Simulation summary

Within GGA-PBEsol, a (11-20)-oriented surface of As1 Hf2 P1 [R3m] (5.5-Å-thick slab) is found to have a specific surface energy of 1.92 J/m^2.